DFT results

Task: estimate the HSE06@PBE result for K6ZnS4 (P6_3mc, hexagonal) ([11-20] axis strained by +1.5%, remaining dimensions unchanged).
Answer: calculated band gap Eg 3.00 eV

Q: What does LAK give for HfPtSe4 (P-3m1, trigonal) ((0001)-plane biaxial strain: -2.25%, cell clamped out of plane)?
A: The calculated band gap Eg is 0.19 eV.

Task: estimate the DFT-PBEsol result for HfZr2TiSe8 (R3m) (at 4 GPa).
Answer: relative volume change -4.422 %

Q: What does GW (G₀W₀@PBE) give for AgNO3 (R3m, rhombohedral)?
A: The calculated Eg^dir is 4.754 eV.

Q: What does PBE+D3(BJ) give for Sb2Se3 (Pnma, orthorhombic) (-1.5% biaxial strain parallel to (100))?
A: The maximum first-shell Sb–neighbour separation r_max is 3.060 Å and the strain perpendicular to the (100) plane is 1.575 %.

Q: What does MACE-MPA-0 (machine-learned potential) give for Na3NbO8 (I-42m, tetragonal)?
A: The formation energy is -1.48 eV/atom.

Task: estimate the DFT-PBEsol result for In7AlP3Sb5 (P3m1) (on the lattice of In7AlAs3Sb5).
Answer: average distance from each atom to its closest neighbor 2.674 Å and average nearest-neighbor distance at the 4-coordinate P site 2.627 Å

Q: What does HSE06@PBE give for BaCdN2C2S2Cl2 (Pm) (on the lattice of BaPbN2C2S2Cl2)?
A: The calculated band gap Eg is 2.72 eV.

When unstrained VAu4 (Ni4Mo type, I4/m) is measured, the saturation moment per atom is 0.184 μB.
Task: estimate the DFT-PBEsol result for VAu4 (I4/m) (-1.2% biaxial strain in the (110) plane).
Answer: magnetic moment 0.38 μB per atom

Q: What does DFT-PBE give for ordered Hf0.25Zr0.5Ti0.25O2 (Pmm2, orthorhombic) (remark: doubtful: it includes the strain energy of another functional's geometry)?
A: The formation energy is -3.28 eV/atom.

Q: What does DFT-PBEsol give for AuCu3-type ScGa3 (lattice fixed to that of ScAl3)?
A: The N(E) within ~0.2 eV of EF is 0.458 states/eV per atom and the mean Fermi velocity ⟨vF⟩ is 5.996 10⁵ m/s.

Task: estimate the DFT-PBE result for Li2Ca2Mg2O5 (P-3m1) (remark: doubtful).
Answer: directionally averaged hole effective mass (harmonic mean) 0.996 m₀

Task: estimate the DFT-PBEsol result for CsPbBr2Cl (P4/mmm) (-0.8% biaxial strain in the (100) plane).
Answer: directionally averaged hole effective mass (harmonic mean) 0.141 m₀, E_strain 1.069 meV/atom and avg. in-plane stress (+ = tension) -0.508 GPa

Task: estimate the PET-OMat-S (machine-learned potential) result for In4Ga3Sb6As (R3m).
Answer: G_Hill 21.46 GPa, Young's modulus (Voigt–Reuss–Hill average) 54.67 GPa, elastic modulus C11 72.27 GPa, elastic modulus C12 26.86 GPa, elastic modulus C13 20.75 GPa and elastic modulus C33 81.77 GPa

In the lab, SnS2 (CdI2 type, P-3m1) shows a smallest direct gap of 2.88 eV (single crystal, forbidden direct transitions, optical absorption).
Q: What does DFT-PBE give for 4H-SnS2?
A: The calculated Eg^dir is 1.395 eV.

Task: estimate the DFT-PBEsol result for ordered W0.5Mo0.5O3 (P2_1, monoclinic) (under uniaxial strain of +1% in the [100] direction) (remark: doubtful).
Answer: directionally averaged hole effective mass (harmonic mean) 1.881 m₀